- B at the (11-24)[1-100] symmetric tilt grain boundary in hcp Ru, 1.55 at/nm² of solute: PBEsol (remark: the same calculation in r2SCAN missed its lab check) ΔE_seg of the lowest-energy segregation site vs. the most stable bulk Ru site (negative = favourable) -2.52 eV